Calculated properties

| compound | symmetry | theory | remark | calculated energy band gap [eV] | observed |
|---|---|---|---|---|---|
| NaPrO2 | I41/amd, no. 141 | DFT-HSE06 | 4f levels left out | 4.74 | - |
| AuGa | Cmcm, no. 63 | DFT-r2SCAN | - | 0.00 | AuGa (B31, Pnma): band gap = 0 eV (a metal, no gap) |
| CsRh(SO4)2 | P-3, no. 147 | DFT-HSE06 | - | 3.99 | - |
| Na5AuO2Se | P4/mmm | DFT-HSE06 | - | 2.82 | - |
| RbHg2AlSe4 | I222, no. 23 | r²SCAN+rVV10 | - | 1.45 | - |
| Mg3MnTa3N8 | R-3m, no. 166 | DFT-HSE06 | - | 0.00 | - |
| PbBOF3 | P21/c, no. 14 | DFT-HSE06 | - | 6.34 | - |
| Na2VBr4 | Cmmm, no. 65 | DFT-HSE06 | - | 3.93 | - |
| Cs3SbF8 | P63mc, no. 186 | DFT-HSE06 | - | 5.07 | - |
| TiH2S | R3m, no. 160 | DFT-r2SCAN | - | 0.00 | - |
| La3HfSe6 | Pnnm, no. 58 | DFT-HSE06 | - | 0.00 | - |
| AgGeSeS2 | C2/m, no. 12 | DFT-HSE06 | - | 0.00 | - |
| Na8GeO6 | P63cm | DFT-HSE06 | - | 3.14 | - |
| Ba2CdBiP | P21/m, no. 11 | r²SCAN+rVV10 | - | 0.63 | - |
| Cu9In11Se20 | I-4 | DFT-HSE06 | - | 0.34 | - |
| Tl2NbI4Br2 | C2/m, no. 12 | DFT-HSE06 | - | 1.28 | - |
| Ag3MnPd3O8 | C2/m, no. 12 | DFT-HSE06 | - | 1.23 | - |
| Ag2MgP2S6 | C2/c, no. 15 | DFT-HSE06 | - | 3.56 | - |
| Na2BaBr4 | Cmcm, no. 63 | r²SCAN+rVV10 | - | 4.56 | - |
| CrThN2 | P4/mmm, no. 123 | DFT-HSE06 | - | 0.00 | - |
| C10H6BrNO2 | P-1, no. 2 | DFT-HSE06 | - | 2.49 | - |
| RaHI | P4/nmm, no. 129 | DFT-HSE06 | - | 3.83 | - |
| La2YScO6 | P21/c, no. 14 | DFT-HSE06 | - | 6.10 | - |
| LaCe2Cu2Al7 | R-3m, no. 166 | DFT-r2SCAN | - | 0.00 | - |